First-principles data

- bare, unpassivated (0001) surface of the α polymorph of Al2O3, surface Al atom (bonded to 3 O, and to I of the adsorbate; 0.4 Å above the adsorbate-free surface's top heavy atom; one of 3 alike) beside intact adsorbed HfI4, coverage = 0.73/nm2: r²SCAN ΔSCF on r²SCAN+rVV10 geometries (remark: its lab check passed, but had no case like this; its calibration, in a metal, may not carry over; at best metastable, as a reacted form is lower) E_B(Al 2p3/2) (adsorbate-free surface E_vac = 0, calibrated to one experimental line) 78.86 eV